Simulation summary

We ran r²SCAN on La3Ru on amorphous ZrO2 (remark: a learned potential made the glass; this method failed a lab check: effective work function on HfO₂) and found that its EWF is 3.587 eV.
When interfacial gallium impurity on silicon lattice sites, Pt2Si(001) on Si(001) (1.69×10¹⁴ per cm²) is calculated with r²SCAN (remark: another sort of site lies lower; an idealized interface; this method failed its lab check), the electron Schottky barrier height is 0.30 eV and the hole Schottky barrier height is 0.48 eV.
We ran r²SCAN on TiSi on Si(110), with segregated W and found that its energy per unit interface area is 1.26 J/m^2.
When MoSe2(0001) covered by body-centered cubic W(111) is calculated with r2SCAN+rVV10 with HSE06 band edges (remark: this method failed a lab check: a barrier's change between two metals on one substrate), the n-type barrier height is 0.72 eV and the p-type barrier height is 0.69 eV.
When Si(100) covered by Sc3Si5, with W segregation is calculated with r2SCAN with HSE06 band edges (remark: this method failed its lab check), the n-type barrier height is 0.03 eV and the p-type barrier height is 1.09 eV.
We ran HSE06 on P-4m2 Si3Ge(110) [diamond structure (100)] on Fd-3m Ge(100), fit 2 (remark: not checked against measurements) and found that its valence band offset of Si3Ge with respect to Ge is -0.60 eV and its conduction band offset of Si3Ge with respect to Ge is -0.47 eV.
When WC(10-10) on a Sc4C3(110) substrate is calculated with r2SCAN+rVV10 (remark: this method failed a lab check: work of separation), the work per unit area to separate the interface into two free surfaces is 3.13 J/m^2.
We ran r²SCAN on AlGaSb2(001) covered by WB and found that its energy per unit interface area is 1.38 J/m^2.